First-principles data

A vacancy of Si in 4H-SiC (space group P63mc) (4H polytype, charge -2, spin 1, on the quasi-cubic site of Si, about Cs symmetry, nucleus: C with 4 Si at 1.87 to 1.91 Å, 2.95 Å from the atom with the most spin, mean of 2 alike) was studied in PBEsol on HSE06 geometries (remark: not fully relaxed), where its isotropic HFCC for ¹³C equals 8.92 MHz, its b(¹³C) (where A∥ = a + 2b) equals 1.94 MHz and its Voronoi atomic spin population ρ equals 0.037 electrons.
O on C's site in C (space group Fd-3m) (charge +1, spin 1/2, about C3v symmetry, nucleus: C with 4 C at 1.53 to 1.55 Å, 2.32 Å from the atom with the most spin, mean of 3 alike) was studied in PBEsol on HSE06 geometries, where its isotropic HFCC for ¹³C equals 35.0 MHz, its b(¹³C) (where A∥ = a + 2b) equals 4.42 MHz and its Voronoi atomic spin population ρ equals 0.038 electrons.